Compound; Space group; Case; Functional; Remark; Result
ordered Sc0.75Al0.25N; C2/m, no. 12; +0.75% (001) biaxial strain; r2SCAN; -; "energy relative to the unstrained cell 1.595 meV/atom; mean in-plane stress, positive in tension 3.420 GPa"
ScSbO4; Cmmm, no. 65; ε = +1.6% along [010], all other strain components zero; RS-DDH; -; calculated band gap 3.85 eV
Sc6Sn2N; Fm-3m, no. 225; -; SevenNet-0 (machine-learned potential); -; bulk modulus 83 GPa
ordered Sc0.5In0.5N; P3m1, no. 156; uniaxial [1-100] strain of -3%; LDA; -; "energy relative to the unstrained cell 5.449 meV/atom; uniaxial stress, positive in tension -3.882 GPa"
In2AlAsSb2; I-4m2; +1.5% biaxial strain in the (001) plane; PET-OMat-S (machine-learned potential); -; volume 32.5 Å³/atom
ordered Hg0.25Zn0.75S; Cm, no. 8; P = 1 GPa; Stillinger-Weber (force field); without LO-TO splitting; highest zone-center phonon frequency 467 cm-1
ordered Cd0.125Mg0.875O; P3m1, no. 156; -; r2SCAN; -; "lowest optical phonon at the zone centre (negative if imaginary) 101.7 cm⁻¹; mean electronic relative permittivity 3.047; long-wavelength refractive index (mean over directions) 1.746; birefringence (extraordinary less ordinary index) 0.028"
Sr2RuGa; R3m, no. 160; -; LDA; -; "density of states within about 0.2 eV of the Fermi level 0.833 states/eV per atom; mean Fermi velocity 3.409 10⁵ m/s"